Calculated properties

Formula & Case & Functional & Remark & Harmonic wavenumber of the band's lowest mode [cm-1] & Harmonic wavenumber of the band's highest mode [cm-1] \\
\hline
α-cristobalite SiO2(101) surface with 4.9 single silanol groups per nm² & band of the antisymmetric C-H stretch of CH2 bonded to two C (2 modes per cell) at the reacting site after the step O-H* + Ir(MeCp)(chd) → O-Ir(chd)* + MeCpH (chd = 1,3-cyclohexadiene), 1.6 nm² per periodic cell & r2SCAN+rVV10 & such values missed their lab check in r2SCAN+rVV10; the product may have lower forms & 3061 & 3084 \\